First-principles data

crystal & space group & method & remark & result \\
\hline
cubic Ge1 Pt1 Zr1 & F$\bar{4}$3m, No. 216 & DFT (PBEsol) & - & directionally averaged hole effective mass (harmonic mean) 0.393 m_0; G$_{Hill}$ 65.09 GPa; isotropic Young's modulus in the Voigt–Reuss–Hill (VRH) scheme 171.9 GPa; elastic stiffness constant C$_{11}$ 224.8 GPa; elastic stiffness constant C$_{12}$ 127.3 GPa \\
tetragonal Ga1 Rh1 Zr4 & I422, No. 97 & vdW-DF-C09 & - & mean atomic volume 19.4 Å^3/atom \\
monoclinic Br4 In1 Rb1 Tl2 & P2/m, No. 10 & r2SCAN meta-GGA & - & unit-cell parameter a 8.238 Å; b 4.761 Å; c 8.240 Å; theoretical density 5.060 g/cm³; average distance from each atom to its closest neighbor 3.350 Å; β (conventional cell) 109.5 degrees \\
orthorhombic K2 P2 Pt1 & Cmcm, No. 63 & DFT (PBEsol) & doubtful & directionally averaged hole effective mass (harmonic mean) 0.402 m_0 \\